Simulation summary

one Ne atom on free-standing monolayer 1H-MoS2 with two neighbouring S vacancies in the upper face by transition-state theory on HSE06-D3(BJ) on r2SCAN+rVV10 geometries (remark: not checked against measurements; bonds of the sheet break open; new bonds form within the sheet; rough, by a factor of ten or more; no tunnelling) → log₁₀ of the per-pore translocation rate in s⁻¹ from gas at 25 °C and 1 bar -117.8, log₁₀ of the per-pore translocation rate in s⁻¹ from gas at 400 °C and 1 bar -48.7